Computed values

At the rev-vdW-DF2//r2SCAN+rVV10 level, the reaction SiH2Cl* + H* → SiH2* + HCl(g) (elimination from an adsorbed fragment; the group's Cl leaves with the other site's H) at the two atoms of one dimer (Ge-SiH2Cl and Ge-H) on 2×1-reconstructed Si(001), otherwise H-terminated (slab model with a 2.36 nm² lateral cell) (remark: not checked against measurements; a lower path may exist; the path's product lies well above the lowest) shows a reverse barrier (from the adsorbed products) of 0.25 eV.
According to RPBE//r2SCAN+rVV10, the etch step *Ti + *OH + HF(g) + HF(g) → *Ti-F + HF(g) + H2O(g) (HF turning OH into H2O, with a second HF as the proton's relay) on hydroxylated anatase-phase TiO2(001) at a terminal OH density of 4.7 nm⁻² (periodic surface cell, 1.28 nm² in area) (remark: not checked against measurements; other bonds change too) has a reverse barrier (from the adsorbed products) of 0.19 eV and an overall barrier (largest rise from any state to a later one, desorption included) of 0.80 eV.